Compound, Symmetry, System, Functional, Remark, ΔHf [eV per atom]
hexagonal Ti₆Bi₂P, "P6̄2m, hexagonal", -, MACE-MPA-0 (machine-learned potential), -, -0.51
monoclinic KLiTeBr₄Cl₂, "C2, monoclinic", -, HSE06, -, -1.11
CsPbBr3, I4/mcm, -, HSE06, -, -1.46
BaHfAs2O8, P-3m1, -, PBEsol, -, -2.27
cubic CsVF₆, "F4̄3m, cubic", -, PBEsol, -, -2.89
trigonal HfRuI₆, "P3̄1m, trigonal", -, r2SCAN+rVV10, -, -0.99
trigonal HfV₂SiC₄, "P3m1, trigonal", -, PET-OMAD-S (machine-learned potential), -, -0.01
tetragonal U₂Pt₂In, "P4/mbm, tetragonal", -, LDA, not the ground state; doubtful: it includes the strain energy of another functional's geometry, -0.36
cubic SrAg₄Sn, "F4̄3m, cubic", -, LDA, doubtful: it includes the strain energy of another functional's geometry, -0.26
Li2PbGeS3Se, Cmm2, Cm order with 44% unlike pairs, SCAN+rVV10, doubtful: it includes the strain energy of another functional's geometry, -0.93
orthorhombic Ir₃Co₁₃, "Cmm2, orthorhombic", -, MACE-MPA-0 (machine-learned potential), -, 0.03
tetragonal CdZn₄S₂Se₃, "I4̄m2, tetragonal", -, PET-OMat-S (machine-learned potential), -, -0.71
hexagonal CoNiCu₂, "P6̄m2, hexagonal", -, r2SCAN, doubtful: it includes the strain energy of another functional's geometry, 0.09
rhombohedral Ag₂TeCl₆, "R3, rhombohedral", "R3-ordered, unlike-pair fraction 33%", rev-vdW-DF2, -, -0.60
Mg2SeTe, Cm, Cm order, HSE06, -, -1.21
trigonal Hf₃ZrS₅Se₃, "P3m1, trigonal", -, r2SCAN, doubtful: it includes the strain energy of another functional's geometry, -1.72
hexagonal TaNb₂WTe₈, "P6̄m2, hexagonal", -, r2SCAN+rVV10, -, -0.37
tetragonal TiAu₆Zn, "P4/mmm, tetragonal", -, vdW-DF-C09, doubtful: it includes the strain energy of another functional's geometry, -0.14
monoclinic Sn₃S₂Se, "C2/c, monoclinic", -, LDA, -, -0.57
tetragonal CaMn₂Sn₂, "I4/mmm, tetragonal", -, r2SCAN-L, not the ground state; doubtful: it includes the strain energy of another functional's geometry, -0.18
tetragonal Zr₂GeAs₃, "P4̄m2, tetragonal", -, LDA, doubtful: it includes the strain energy of another functional's geometry, -0.89
FrRb2SbTe4, I-42m, -, HSE06, -, -0.76
MgAl2Se4, Ima2, Ima2 order, WC, doubtful: it includes the strain energy of another functional's geometry, -0.92
tetragonal NbRh, "P4/mmm, tetragonal", -, PBEsol, -, -0.43